Simulation summary

Formula; Space group; System; Theory; Remark; E_surf [J m-2]; experiment
CuFeSe2; P-42m; (001) surface; r2SCAN meta-GGA; -; 0.37; -
Cu1 Ta2; I4/mmm, #139; (116) facet; r2SCAN meta-GGA; -; 2.45; -
Al2 Ba1 Ca2 Si2; Immm, #71; (011) facet; r2SCAN meta-GGA; -; 0.89; -
Ca32 N32 Sn1 Ti7; P1, #1; (1-10) facet; r2SCAN meta-GGA; -; 1.10; -
Zn2Sn2AsP3; C2; (100) surface; r2SCAN meta-GGA; -; 0.81; -
4H-carborundum; -; (10-10) facet; r2SCAN meta-GGA; -; 3.17; SiC (hexagonal, P63mc): mean surface energy 3 J/m²
LiNiNbO4; P4322; (001) surface; r2SCAN meta-GGA; -; 0.99; -
In1 O6 V2; C2/m, #12; (11-2) facet; r2SCAN+rVV10; may be polar; 1.12; -
Hf4 Hg1 N3; P63/mmc, #194; (10-11) facet; r2SCAN meta-GGA; -; 1.98; -
Cu1 Sc1 Zn1; Amm2, #38; (102) facet; r2SCAN meta-GGA; -; 1.61; -
Hf1 Mo1 N2; Pnma, #62; (011) facet; r2SCAN meta-GGA; -; 2.17; -
Bi16 O40 Pb1 S7; P1, #1; (100) facet; r2SCAN meta-GGA; -; 0.35; -
CuAu-I Ga0.5Al0.5As; -; (001) facet; r2SCAN meta-GGA; -; 0.95; -
Be2 Cu1 Ga1 Se4; I-42m, #121; (110) facet; r2SCAN+rVV10; -; 0.63; -
Al7 Sr8; P213, #198; (100) facet; r2SCAN meta-GGA; -; 0.59; -
Ir3 O8 Sr2; C2/m, #12; (111) facet; r2SCAN meta-GGA; -; 0.99; -
As4 Sr3; Fdd2, #43; (010) facet; r2SCAN+rVV10; -; 0.68; -
Pt4Cu3Al; I4/mmm; (116) surface; r2SCAN meta-GGA; -; 1.83; -
hexagonal perovskite Ba3MgSb2O9; -; (10-12) facet; r2SCAN+rVV10; -; 1.34; -
Sr3Zn4Ge4; Immm; (017) surface; r2SCAN meta-GGA; -; 0.80; -
In3 Rh4 Sc1; I4/mmm, #139; (114) facet; DFT-LDA; -; 1.61; -
Cs2 Gd1 I6 Na1; Fm-3m, #225; (110) facet; r2SCAN meta-GGA; -; 0.13; -
Zn2GeS4; I-42m; (211) surface; r2SCAN meta-GGA; -; 0.51; -
Ca7 Ir16 O48 V1; P1, #1; (110) facet; r2SCAN meta-GGA; -; 0.95; -